* trigonal BaSi2 (P-3m1), (11-20) surface, 10.2 Å film: DFT (PBE) density of states N(E) averaged over approximately EF ± 0.2 eV 0.321 states/eV per atom
* rhombohedral sodium (R-3m): DFT (PBEsol) ρλ along the c-axis 13.95 10⁻¹⁶ Ω m²
* dhcp cobalt, (0001) surface plane, 9.9 Å thick: MEAM (force field) surface energy 2.1 J m⁻²; vs measured: Co (phase not stated): mean surface energy = 2.282 J/m² (high temperature, printed temperature unit doubtful)
* alpha-alane (aluminum hydride), (11-20) surface plane, 4.5 Å thick: PBEsol+D3(BJ) ionization potential 6.3 eV
* NaMgBO3 (C2/c), neutral B vacancy, 36-atom cell, from the pure elements: SevenNet-l3i5 (machine-learned potential) formation enthalpy 10.1 eV
* rhombohedral GeTiO₃ (R-3), atomically thin sheet, 1 monolayer: rev-vdW-DF2 ionization potential 5.9 eV
* orthorhombic Pt₂GeSi (Pmn2₁): PET-OMat-S (machine-learned potential) cell volume per atom 16 Å³/atom
* Hf5TiC6 (C2/m): PET-MAD-S 1.6 (machine-learned potential) formation energy from the elements -1.1 eV atom⁻¹
* B2 nickel monoaluminide (Pm-3m), Li substituting for Al (LiAl), 1 out of 16: DFT (PBE) energy of substitution 0.8 eV
* monoclinic Co₂Pt₃Ni (C2/m), (100) surface plane, 13.1 Å thick: DFT (PBEsol) surface energy 2.1 J m⁻²
* corundum-type gallium oxide, (0001) surface plane, 9.1 Å thick: PBEsol+D3(BJ) (remark: doubtful: it includes the strain energy of another functional's geometry) surface energy 1.9 J m⁻²
* 2H-silicon carbide (P6₃mc): rev-vdW-DF2 theoretical bandgap 2.3 eV; vs measured: band gap = 3.2 eV (2H)
* rhombohedral AlNbN₂ (R-3m), (11-20) surface plane, 4.3 Å thick: MACE-MPA-0 (machine-learned potential) surface energy 2.3 J m⁻²
* InGaBP3 (P3m1), (11-20) surface, 5.6 Å film: DFT (PBEsol) (remark: doubtful) work function 4.9 eV
* rhombohedral ScCdInO₄ (R3m), neutral Cd self-interstitial (Cdᵢ), 28-atom host supercell, chemical potentials taken from the elemental phases: SevenNet-l3i5 (machine-learned potential) formation enthalpy 3.4 eV
* rhombohedral Na₅CuSb₂ (R-3m): DFT (PBEsol) cell volume per atom 26 Å³/atom